First-principles data

| Compound | Space group | Case | Theory | Remark | Result |
|---|---|---|---|---|---|
| A15 Ta3Au | - | (210) facet | r2SCAN meta-GGA | - | work function 4.38 eV |
| ordered TiGe0.5Si1.5 | C222_1, #20 | - | r²SCAN, for the best-conducting or the mean polarisation | above a zero of ε1 at 1.10 eV that is too damped to count | energy of the lowest plasmon for the best-conducting or the mean polarisation 19.06 eV |
| NbW2B4 | Immm | - | Meep, on r²SCAN | - | wire-grid extinction ratio at 365 nm 24.7 dB; wire-grid transmittance at 365 nm 65 % |
| Sc2IrO6 | P4_2/mnm, #136 | - | r2SCAN meta-GGA | without scattering by spins | lattice thermal conductivity along a at 300 K by the Boltzmann equation in r2SCAN 13.27 W/(m K); lattice thermal conductivity along b at 300 K by the Boltzmann equation in r2SCAN 13.27 W/(m K); lattice thermal conductivity along c at 300 K by the Boltzmann equation in r2SCAN 14.12 W/(m K); mean lattice thermal conductivity with one isotope of each element at 300 K by the Boltzmann equation in r2SCAN 13.57 W/(m K); lattice thermal conductivity in its best direction at 300 K by the Boltzmann equation in r2SCAN 14.12 W/(m K) |